With r2SCAN meta-GGA, we obtain for an O atom (bonded to 1 In and 2 Ga; 3.25 Å from the defect) at interstitial H (charge +1; as a hydroxyl; nearest metals Ga at 2.5 Å, Ga at 2.7 Å, In at 2.8 Å, Ga at 3.3 Å and Ga at 3.9 Å) in a-InGaZnO4 at a low density of 4.75 g/cm³ (remark: such values missed their lab check; a learned potential made the glass; includes a lasting rearrangement of the glass) a nuclear quadrupole coupling constant C_Q of ¹⁷O of 4.85 MHz and an electric field gradient asymmetry parameter of 0.11.